{"formula": "cleavage of NH* to H* + N* on Ru(0001) predosed to a coverage of 5.9 NH/nm²", "case": "1.02 nm² cell", "xc": "harmonic transition-state theory on r2SCAN+rVV10//rev-vdW-DF2", "remark": "the same calculation in rev-vdW-DF2 missed its lab check on clean surfaces' barriers", "log10 k_fwd (s⁻¹) at 200 °C": 1.9, "log10 k_fwd (s⁻¹) at 300 °C": 3.9, "log10 k_fwd (s⁻¹) at 400 °C": 5.3, "log10(k_rev/s⁻¹) at 300 °C, per site at unit coverages": 1.9}